First-principles data

crystal; case; functional; mean oxygen-copper bond length to the surface before the kick [Å]; q(O) of the kicked atom (Bader partitioning, before recoil) [e]; average Bader charge on the bonded Cu neighbours prior to recoil [e]
initially clean Cu(111) with 1.5 O atoms added per nm²; recoil ejection of O from the surface, 0.66 nm² slab at 0 K, outermost O launched along the outward normal, 3 bonds to substrate Cu; r2SCAN; 1.88; -0.99; 0.25